Cu2Ru3TaTi4(11-20) in No. 160, 8.7 Å thick film by HSE06 (remark: doubtful: it includes the strain energy of another functional's geometry) → surface energy γ 2.25 J m⁻²
PtFe8(100) in No. 139, 8.6 Å thick film by r2SCAN → electronic DOS in a window of about ±0.2 eV centered on the Fermi energy 0.683 states/eV per atom, spin polarization near EF -62.06 %, largest single-site spin moment (m_max) 3.122 Bohr magnetons
RhLa3Se2, slab cut parallel to the (001) plane, ca. 9 Å thick, in the ordered crystal's own setting by BEEF-vdW → work function Φ 3.04 eV
Y4PdZn2Al in R-3m, (10-10) surface, 7.2 Å film by LDA → work function Φ 2.81 eV
Zn2MoTi2Zr in No. 65 by r2SCAN → electronic DOS in a window of about ±0.4 eV centered on the Fermi energy 0.797 states/eV per atom, Hill shear modulus 45.17 GPa, aggregate Young's modulus Y (VRH) 121.1 GPa, excess enthalpy over a mechanical mixture of Cmmm Ti3MoZn2 and Cmmm Zr3MoZn2 46.92 meV/atom, Voigt-Reuss-Hill Poisson ratio ν_VRH 0.341, vL (polycrystal) 5.199 km/s
Sc3SnO in P4/mbm, (100) surface, 9.2 Å film by MGGAC → calculated bandgap 0.00 eV
NbNa3Se4(001) in No. 217, 14.7 Å thick film by HSE06 → ionization energy 6.30 eV
Hf5ScC6, slab cut parallel to the (010) plane, slab thickness ca. 10 Å, Miller indices {110} in the underlying cubic lattice, Ta substitution at the outermost Hf positions by r2SCAN → electronic DOS in a window of about ±0.2 eV centered on the Fermi energy 0.467 states/eV per atom